First-principles data

According to r²SCAN, HfFe4Cu (F-43m) has a volume of 13 Å³ per atom.
At the r²SCAN level, RaCrN2 (Cmce) shows a volume of 17 Å³ per atom.
At the r²SCAN level, Nb4Pd (Fmmm) shows a volume of 17 Å³ per atom.
At the r²SCAN level, Sc2MgPd (P4/mmm) shows a volume of 20 Å³ per atom.